SnAu5 (#155), tin-site beryllium (Be_{Sn}), substitution level 1/4 by DFT (PBEsol) (remark: doubtful) => substitution energy 0.64 eV
Hg2Cd2SeTe3 (#8) by SevenNet-0+D3(BJ) (machine-learned potential) => volume 33.6 Å³/atom
AlInBSb3 (#44), neutral indium vacancy (V_{In}), 30-atom simulation cell by DFT (PBEsol) => density of states within about 0.4 eV of the Fermi energy 0.207 states/eV per atom
Nb3AsTe3 (#176), arsenic-site germanium (Ge_{As}), substitution level 1/6 by DFT (PBEsol) => density of states within about 0.4 eV of the Fermi energy 0.425 states/eV per atom
BaAg4Zn (P-6m2) by optPBE-vdW => calculated bandgap energy 0.00 eV
NiZr4Ge (#97), germanium-site antimony (Sb_{Ge}), substitution level 1/4 by HSEsol => density of states within about 0.4 eV of the Fermi energy 0.842 states/eV per atom
In2SSeTe (#8), ultrathin sheet, 1-layer by rVV10 (remark: doubtful) => WF 5.06 eV
BeB2C2 (Pmmn) by DFT (r2SCAN) => unit-cell parameter a 5.414 Å, unit cell dimension b 6.134 Å, c-axis length 4.683 Å
Ga4ZnMgO8 (#160), gallium-site cadmium (Cd_{Ga}) (4-fold site), substitution level 1/16 by r2SCAN+D3(BJ)-ATM => calculated width of the largest electronic gap close to E_F 3.094 eV, calculated energy gap between occupied and unoccupied states 0.000 eV [measured: undoped Zn0.5Mg0.5Ga2O4 (alloy, spinel, Fd-3m): optical gap = 4.75 eV (single crystal, optical absorption)]
Al8WHf3 (#8), neutral hafnium vacancy (V_{Hf}) (next to 12 Al and 4 Hf), 36-site supercell, all Δμ = 0 relative to the elemental phases by SOGGA (remark: doubtful: it includes the strain energy of another functional's geometry) => E_form 3.43 eV
Cu9Co4Ru (#187) by DFT (r2SCAN) (remark: doubtful) => E_f 0.13 eV/atom
AuLaO3 (#11), gold-site zinc (Zn_{Au}), substitution level 1/6 by CAM-B3LYP => calculated energy gap between occupied and unoccupied states 3.884 eV, net μ_spin per cell 1 μ_B, largest on-site spin moment 0.256 μ_B
Mo5Nb5Si6 (#1), neutral interstitial nitrogen atom (N_{i}), 32-atom simulation cell by r2SCAN+SOC => density of states within about 0.4 eV of the Fermi energy 0.551 states/eV per atom
Mg2Cd3S3Se2 (Imm2), (100) surface, 4.2 Å film by hybrid DFT (HSE06) => calculated direct band gap 3.115 eV
GaIr8Nb2Y4Si5 (#35), two solute atoms far from each other by DFT (r2SCAN) => density of states within about 0.4 eV of the Fermi energy 0.540 states/eV per atom, E(pair) − E(isolated defects) 0.064 eV
Ti3InAl2 (P4/mmm), Nb substituting for Ti (next to 8 Al and 4 Ti), 1 in 12 by TM (remark: doubtful: it includes the strain energy of another functional's geometry) => substitution energy 0.13 eV